Computed values

r²SCAN predicts that Mo3RuV3 (space group P21/m) has a V_zz at the Ru nucleus of -0.88 ×10²¹ V/m², an EFG asymmetry (Ru) of 0.17, an abs(C_Q) for Ru of 9.76 MHz and a highest-frequency Ru NQR line of 2.91 MHz. r²SCAN gives F6SrTh (space group Fm-3m) an average volume per atom of 25.2 Å^3/atom. r2SCAN+U predicts that Sr2YbMoO6 (space group P21/c) has a m_e* of 11.00 m₀. r²SCAN gives Ag4Pd3 (space group C2/m) an ε_2^inter(3 eV) of 8.8 and an ε_2^inter(5 eV) of 4.2.